First-principles data

## Tl3U2VS6 in C2/m
r2SCAN meta-GGA results
effective mass mn* for electrons 7° away from [101]: 1.9 m0
electron effective mass along [010]: 2.1 m0
effective mass mn* for electrons 14° away from [10−1]: 3.7 m0